Computed values

amorphous InGaZnO$_4$ quenched at 270 K/ps, O atom (bonded to 3 In and 1 Ga; 3.13 Å from the defect) at an O vacancy holding two H (charge 0; as two H on metals; the missing O was bonded to 2 In, 1 Ga and 1 Zn; nearest metals Ga at 1.8 Å, In at 2.2 Å, In at 2.3 Å, Zn at 2.3 Å and In at 3.6 Å) | HSE06 on r2SCAN geometries (remark: such values missed their lab check; a learned potential made the glass) | electric quadrupole coupling constant C_Q of the O-17 nucleus 2.02 MHz
amorphous SiO2 with 4.1 OH per nm², surface O atom (bonded to Si, and to Hf of the adsorbate; 0.4 Å below the adsorbate-free surface's top heavy atom; one of 2 alike) beside the adsorbed product of the step (O)2Hf(NEtMe)2* + H2O → (O)2Hf(NEtMe)(OH)* + HNEtMe (earlier: Hf(NEtMe)4 binds at O-H and loses NEtMe as HNEtMe, then the grafted group loses NEtMe as HNEtMe to another O-H), coverage 0.69 per nm² | PBEsol ΔSCF on r2SCAN+rVV10 geometries (remark: its lab check passed, but had no case like this; one small patch, and a learned potential made the glass; the surface is metastable, as it has a lower form; the product may have lower forms) | oxygen 1s ionisation energy referred to the adsorbate-free surface's vacuum level after calibration against a single measured line 537.02 eV | ΔBE(O 1s) vs. the substrate peak -1.14 eV